{"compound": "SiH2Cl adsorbed on the Si-terminated (011) surface of MnP-type RhSi (axes b < a < c) with 8.8 Cl per nm² adsorbed beforehand", "system": "cell cross-section 1.58 nm^2", "method": "rev-vdW-DF2", "remark": "the layer rearranges into a higher form than its reference, and a lower one may exist; an adsorbed state may be short-lived", "nearest-neighbour Si_ads–Rh_surf distance [Å]": 2.32, "nearest-neighbour H_ads–Rh_surf distance [Å]": 1.84, "nearest-neighbour Cl_ads–Si_surf distance [Å]": 2.28, "longest Si-H bond length in the adsorbate [Å]": 1.60, "Si-Cl bond length of the adsorbed species [Å]": 2.31}
{"compound": "p(2×2)-reconstructed Si(100) slab (initially adsorbate-free, tilted dimers) with H added at a surface density of 1.7 nm⁻²", "system": "recoil ejection of SiH from the surface, whole SiH group kicked along the outward surface normal, 3 Si–Si bonds to the surface, group's Si atom 1.38 Å below the topmost atom, 1.18 nm² cell, 0 K", "method": "r2SCAN meta-GGA", "mean Si-Si anchoring bond length, pre-kick [Å]": 2.37, "intragroup Si-H bond length before the kick [Å]": 1.49, "total QTAIM charge of the group prior to recoil [e]": 0.13}
{"compound": "Pd impurity at the Σ5 (210)[001] symmetric tilt grain boundary in face-centered cubic Rh", "system": "areal solute density 1/0.81 nm⁻²", "method": "DFT (PBEsol)", "remark": "only its sign in r2SCAN was checked against measurements", "Rice-Wang strengthening energy per solute atom (positive = strengthening, negative = embrittling), solute in its most stable site on either fracture surface [eV]": -0.42}
{"compound": "intact Al–O bond near the amorphous Al2O3/amorphous SiO2 interface", "system": "0.1 Å into the amorphous Al2O3 from interface 2, total charge 0, reaction: Al-O + H2 → Al-H + H-O", "method": "RPBE", "remark": "one path at one site in one model; the bonds that change differ from those named; not checked against measurements", "initial-state energy, EIS, with the lone neutral site and H2 in the gas phase as the energy zero [eV]": 0.87, "FS energy referenced to the separated reactants, neutral site and gas-phase H2 [eV]": 1.47}